First-principles data

We ran transition-state theory on optB88-vdW//r²SCAN+rVV10 (no better than guessing on published processes) on the initial uptake of tricarbonyl(1,3-cyclohexadiene)ruthenium after the inhibitor butylphosphonic acid (100 Pa; a full layer wherever it stays) on bare Ru(0001) versus methylated amorphous SiO2 (a model of SiOCH), with 2.8 Si-CH3 and 1.4 OH per nm² (precursor at 10 Pa) (remark: r2SCAN+rVV10 missed its lab check on sticking probabilities; first steps on ideal surfaces, not a film's selectivity; one patch of a glass that a learned potential made; the slab may have a lower form; this approach missed its lab check on selectivity; uptake on Ru(0001) is rough; uptake on SiOCH may be too high) and found that its log10 of the relative uptake rate on Ru(0001) versus SiOCH at 150 °C is -45.8 and its log10 of the relative uptake rate on Ru(0001) versus SiOCH at 250 °C is -37.3.